Computed values

MgLa₂Si₂ [#127], neutral vacant Mg site, 30-atom simulation cell; r²SCAN; mean outward shift of the defect site's first shell of neighbours 0.105 Å; largest shift of a host atom 0.110 Å
Bi₄Ta₂O₁₁ [#2], Zn-on-Bi substitution (site 3 of 4), substitution level 1/8; GGA-PBEsol; net spin moment of the cell 1 μB; largest spin moment on one atom 0.141 μB